CaYRuH6 (F-43m); DFT-r2SCAN; ρ_calc 4.33 g/cm^3; ΔE vs. competing phases 43 meV atom⁻¹; cohesive energy per atom 3.58 eV per atom; DOS(E_F) 0.24 per eV per atom
Ti5GeSi2 (Cmcm); DFT-r2SCAN; ρ_calc 4.91 g/cm^3; ΔE vs. competing phases -2 meV atom⁻¹; cohesive energy per atom 5.37 eV per atom; DOS(E_F) 0.50 per eV per atom
zincblende CdSe; DFT-r2SCAN; ρ_calc 5.51 g/cm^3; ΔE vs. competing phases -415 meV atom⁻¹; cohesive energy per atom 2.56 eV per atom; vs lab value: density 5.66 g/cm³ (zinc blende); CdSe (P63mc): cohesive energy 2.46 eV per atom (Born-Haber cycle)
HfFe₃B₂ (P6/mmm); DFT-r2SCAN; ρ_calc 9.66 g/cm^3; ΔE vs. competing phases 218 meV atom⁻¹; cohesive energy per atom 5.77 eV per atom; DOS(E_F) 0.46 per eV per atom
KLiCdO₂ (C2/m); DFT-r2SCAN; ρ_calc 4.33 g/cm^3; ΔE vs. competing phases 7 meV atom⁻¹; cohesive energy per atom 3.33 eV per atom
NiPSe₃ (C2/m); r2SCAN+rVV10; ρ_calc 5.05 g/cm^3; ΔE vs. competing phases -41 meV atom⁻¹; cohesive energy per atom 3.59 eV per atom
Hf₃AsN (Cmcm); DFT-r2SCAN; ρ_calc 12.97 g/cm^3; ΔE vs. competing phases -18 meV atom⁻¹; cohesive energy per atom 6.68 eV per atom; DOS(E_F) 0.28 per eV per atom
SrPd₄Si (Pnma); DFT-r2SCAN; ρ_calc 8.12 g/cm^3; ΔE vs. competing phases 27 meV atom⁻¹; cohesive energy per atom 4.50 eV per atom; DOS(E_F) 0.33 per eV per atom